Computed values

crystal	symmetry	experimental value	method	ρ_calc [g/cm3]	E_compound − E_competing phases [meV per atom]	crystal binding energy relative to isolated atoms [eV atom⁻¹]	Fermi-level density of states [per eV per atom]
Mo-Pt compound MoPt	No. 123	MoPt (phase not stated): density 15.7 g/cm³ (approximate)	r2SCAN	15.91	66	5.94	0.56
Fe2Sc2Te5 (iron scandium telluride)	No. 36	-	r2SCAN	6.36	200	3.85	0.14